Calculated properties

Q: What does B3LYP-D4/C-PCM give for the first transition state in the aqueous cleavage of the Si-O bond of SiH2(OH)-OSiH3 (a cluster model of hydrogen silsesquioxane) by HF with H3O⁺ (3 further explicit waters, etchant at 1 mol/L, its parts already together, associative path; at this point: Si-F forms and 3 H transfers)?
A: The Si–O distance to the leaving group is 1.665 Å, the magnitude of the imaginary vibrational frequency is 210 cm⁻¹, the forming Si–F bond distance is 2.217 Å and the angle θ between the incipient bond and the bond to the leaving group (LG) is 84 °.

Q: What does B3LYP-D4/C-PCM give for the intermediate species in Si–O bond rupture through attack of NH₂O⁻ on Si(OSiH₃)(OH)₂-OSiH₃ (a molecular model of SiO₂) in aqueous medium (3 further explicit waters, etchant at 1 mol/L, associative path; at this point: adduct)?
A: The Si–O distance to the leaving group is 1.699 Å.

Task: estimate the B3LYP-D4/C-PCM result for the second TS in the Si-O bond-breaking reaction of the SiO₂ model cluster Si(OH)₃-OSiH₃ with NH₂O⁻(aq) (3 further explicit waters, etchant at 1 mol/L, associative path; at this point: Si-O breaks).
Answer: Si–O distance to the leaving group 2.321 Å and magnitude of the imaginary vibrational frequency 172 cm⁻¹

Q: What does B3LYP-D4/C-PCM give for the fourth transition state in the aqueous cleavage of the Si-O bond of Si(OSiH3)2(OH)-OSiH3 (a cluster model of SiO2) by NH3 (3 further explicit waters, etchant at 1 mol/L, associative path; at this point: Si-O breaks)?
A: The Si–O distance to the leaving group is 2.331 Å and the magnitude of the imaginary vibrational frequency is 64 cm⁻¹.

Task: estimate the B3LYP-D4/C-PCM result for the second transition state in the aqueous cleavage of the Si-O bond of SiH3-OSiH3 (a cluster model of hydrogen silsesquioxane) by HF with H3O⁺ (3 further explicit waters, etchant at 1 mol/L, its parts already together, associative path; at this point: H transfer).
Answer: Si–O distance to the leaving group 1.879 Å and magnitude of the imaginary vibrational frequency 430 cm⁻¹

Q: What does B3LYP-D4/C-PCM give for the second transition state in the aqueous cleavage of the Si-O bond of Si(OH)3-OH by HF (1 further explicit water, etchant at 1 mol/L, associative path; at this point: Si-O breaks)?
A: The Si–O distance to the leaving group is 2.221 Å and the magnitude of the imaginary vibrational frequency is 117 cm⁻¹.

Q: What does B3LYP-D4/C-PCM give for the second transition state in the aqueous cleavage of the Si-O bond of Si(OH)2-O in the ring Si(OH)2O(SiH2O)3 (a cluster model of SiO2) by H3PO4 (3 further explicit waters, etchant at 1 mol/L, associative path; at this point: H transfer)?
A: The Si–O distance to the leaving group is 1.856 Å and the magnitude of the imaginary vibrational frequency is 565 cm⁻¹.

Task: estimate the B3LYP-D4/C-PCM result for the first transition state in the aqueous cleavage of the Si-O bond of Si(OH)2-O in the ring Si(OH)2O(Si(OH)2O)3 (a cluster model of SiO2) by water (helped by H3PO4) (3 further explicit waters, etchant at 1 mol/L, associative path; at this point: Si-O forms).
Answer: Si–O distance to the leaving group 1.698 Å, magnitude of the imaginary vibrational frequency 127 cm⁻¹, forming Si–O bond distance 2.292 Å and angle θ between the incipient bond and the bond to the leaving group (LG) 179 °

Task: estimate the B3LYP-D4/C-PCM result for the first transition state in the aqueous cleavage of the Si-O bond of SiF3-OH by OH⁻ (3 further explicit waters, etchant at 1 mol/L, associative path; at this point: Si-O forms and 2 H transfers).
Answer: Si–O distance to the leaving group 1.599 Å, magnitude of the imaginary vibrational frequency 835 cm⁻¹, forming Si–O bond distance 2.022 Å and angle θ between the incipient bond and the bond to the leaving group (LG) 90 °

Task: estimate the B3LYP-D4/C-PCM result for the second intermediate in the aqueous cleavage of the Si-O bond of Si(OSiH3)F2-OSiH3 (a cluster model of SiO2) by HF2⁻ with NH4⁺ (3 further explicit waters, etchant at 1 mol/L, its parts already together, associative path; at this point: adduct).
Answer: Si–O distance to the leaving group 1.905 Å

Q: What does B3LYP-D4/C-PCM give for the second intermediate in the aqueous cleavage of the Si-O bond of Si(OH)2F-OSi(OH)3 (a cluster model of SiO2) by NH2OH (by its O) (3 further explicit waters, etchant at 1 mol/L, associative path; at this point: adduct)?
A: The Si–O distance to the leaving group is 1.881 Å.

Q: What does B3LYP-D4/C-PCM give for the second intermediate in the aqueous cleavage of the Si-O bond of SiF3-OSi(OSiH3)3 (a cluster model of SiO2) by water (3 further explicit waters, in pure water, associative path; at this point: adduct)?
A: The Si–O distance to the leaving group is 1.659 Å.